Computed values

We ran r²SCAN linear response on K2CoMn2S4 (space group C222) (transition: Néel) and found that its paramagnetic Curie temperature θ$_{p}$ from linear-response theory is -907 K.
When Mn$_{2}$RhPt (space group Fm$\bar{3}$m) (transition: Curie) is calculated with r²SCAN linear response, the paramagnetic Curie temperature θ$_{p}$ from linear-response theory is 531 K.
We ran PBE linear response on full-Heusler Co$_{2}$MnSb (transition: Curie) and found that its paramagnetic Curie temperature θ$_{p}$ from linear-response theory is 925 K, its linear-response magnon bandwidth W is 741 meV and its linear-response spin-wave stiffness constant is 384 meV Å².
We ran r²SCAN linear response on BiCuCr$_{2}$O$_{6}$ (space group Imm2) (transition: Curie) and found that its paramagnetic Curie temperature θ$_{p}$ from linear-response theory is 491 K, its linear-response magnon bandwidth W is 200 meV and its linear-response spin-wave stiffness constant is 471 meV Å².
We ran r²SCAN linear response on BaMnBeAs$_{2}$ (space group P4/nmm) (transition: Néel) and found that its paramagnetic Curie temperature θ$_{p}$ from linear-response theory is -2616 K.
We ran r²SCAN linear response on FeV$_{2}$Se$_{4}$ (space group I4$_{1}$md) (transition: Curie) and found that its paramagnetic Curie temperature θ$_{p}$ from linear-response theory is -395 K and its linear-response magnon bandwidth W is 171 meV.
When Fe$_{2}$O$_{3}$ (iron sesquioxide) (space group P2$_{1}$/m) (transition: Néel) is calculated with PBE+U linear response, the paramagnetic Curie temperature θ$_{p}$ from linear-response theory is -1391 K. As measured, Fe2O3 (hematite, R-3c) has a Curie-Weiss temperature of -2000 K.
When SrMn$_{2}$P$_{2}$ (space group I4/mmm) is calculated with r²SCAN linear response, the paramagnetic Curie temperature θ$_{p}$ from linear-response theory is -3392 K.
We ran r²SCAN linear response on Mg$_{2}$VO$_{3}$ (space group Imm2) (transition: Curie) and found that its paramagnetic Curie temperature θ$_{p}$ from linear-response theory is -1114 K.
When Zn$_{2}$Ni$_{3}$Co$_{2}$Se$_{7}$ (space group C2) (transition: Curie) is calculated with r²SCAN linear response, the paramagnetic Curie temperature θ$_{p}$ from linear-response theory is -371 K and the linear-response magnon bandwidth W is 155 meV.
When Fe$_{2}$Se$_{3}$ (diiron triselenide) (space group Cc) (transition: Néel) is calculated with r²SCAN linear response, the paramagnetic Curie temperature θ$_{p}$ from linear-response theory is -1761 K.